First-principles data

crystal  system  functional  remark  average absolute quadrupolar coupling constant C_Q of O-17, 6 sites bonded to 3 In [MHz]  mean absolute ¹⁷O NQCC (C_Q) for the 6 sites with a first coordination shell of 3 In and 1 Ga [MHz]  average absolute quadrupolar coupling constant C_Q of O-17, 8 sites bonded to 4 In [MHz]
amorphous In-Ga-O with In:Ga = 3:1  O atom (of those within 4 Å) whose 1s level changes most at an O vacancy (charge +2)  HSE06 on r2SCAN geometries  such values missed their lab check; a learned potential made the glass; some sites aren't minima in HSE06; some sites include a lasting rearrangement of the glass  5.08  2.68  2.85